Simulation summary

HISS gives ordered Hf2.5Ti2.5Ge3 [Amm2, orthorhombic] a density of states within about 0.4 eV of the Fermi level of 0.366 states/eV per atom.

HSE06 predicts that Cs2CdPb [Cmcm, orthorhombic] has a formation energy of -0.21 eV/atom.

r2SCAN gives Ge incorporated on the Al sublattice (site 3 of 3) in ordered In0.5Ga0.125Al0.375Sb [Cm, monoclinic] (16.7% Ge) a lattice constant a of 14.91 Å, a lattice constant b of 4.518 Å, a lattice constant c of 15.60 Å, a mean distance from the doped site to its 4 nearest neighbours of 2.731 Å and a change in volume per atom of 0.763 %.

SOGGA predicts that Ge incorporated on the Ni sublattice in Ti2Ni [Fd-3m, cubic] (1 in 8) has a density of states within about 0.4 eV of the Fermi level of 1.352 states/eV per atom.